Crystal	Space group	Method	Theoretical band gap [eV]
rhombohedral PbBi2Po2Te2	R-3m, no. 166	optB86b-vdW	0.15